| Formula | Symmetry | System | Functional | Remark | Result | observed |
|---|---|---|---|---|---|---|
| ScBiS2 | C2/c | -2.4% uniaxial strain along [010] | r²SCAN | - | V/N 24 Å^3/atom | - |
| orthorhombic CuTa2 | Fmmm, orthorhombic | - | HSE06 | - | theoretical energy gap 0.0 eV | - |
| tetragonal ZnCaSSe | P-4m2, tetragonal | - | WC | - | theoretical energy gap 1.6 eV | - |
| cubic GaPt | Pm-3m, cubic | - | LDA | - | theoretical energy gap 0.0 eV | GaPt (B20, P213): band gap 0 eV (a metal, no gap) |
| CsRb2SbF6 | R3 | - | r2SCAN+D4 | - | CBM effective mass 2.26 m_e | - |
| La2InCd | P4/mmm | - | RPA@r2SCAN | - | formation energy -0.4 eV per atom | - |
| rhombohedral SnGeSTe | R3m, rhombohedral | ε_biax = +2.4% in the (0001) plane, all other strains zero | evGW0@r2SCAN | - | theoretical minimum direct band gap 0.290 eV | - |
| rhombohedral ScLuB2O6 | R-3, rhombohedral | cell parameters taken from LuAlB2O6 | r²SCAN | without LO-TO splitting | highest optical phonon frequency at Γ 1354 cm^-1 | - |
| rhombohedral ordered CdSe0.8Te0.2 | R-3m, rhombohedral | - | PBEsol | - | DOS near EF (about ±0.2 eV) 0.207 states/eV per atom | - |
| LaAl2Si2 | P-3m1 | +3% biaxial strain in the (0001) plane | HSE06 | - | theoretical energy gap 0.0 eV | - |
| orthorhombic Ti2PbMgO6 | Pmm2, orthorhombic | - | PBEsol | - | V/N 13 Å^3/atom | - |
| InGa2Sb3 | Pmm2 | - | WC | doubtful: it includes the strain energy of another functional's geometry | formation energy -0.1 eV per atom | - |
| hexagonal vanadium disulfide | P63/mmc, hexagonal | cell parameters taken from NbS2 | HSE06+D3(BJ) | - | net spin moment 0.3 μ_B/atom | - |
| tetragonal Ag5Zr | P4/mmm, tetragonal | - | vdW-DF2 | - | formation energy 0.0 eV per atom | - |
| tetragonal RbHI2 | I4/mcm, tetragonal | - | PBEsol+D3(BJ) | - | incompressibility 14 GPa | - |
| orthorhombic Li2Na2Cs4Te3Se | Fmm2, orthorhombic | - | optB88-vdW | doubtful: it includes the strain energy of another functional's geometry | formation energy referenced to the P-4m2 phases of Cs2NaLiTe2 and Cs2NaLiSe2 7.121 meV atom⁻¹ | - |